Simulation summary

Sr substituting for La in LaLuO3 (space group Pnma) (1 in 8) was studied in r2SCAN+D3(BJ)-ATM, where its substitution energy equals 3.63 eV. The (001) surface of V7W2Mo2 (space group C2/m) (11.4 Å film) was studied in GGA-PBEsol, where its work function equals 4.20 eV.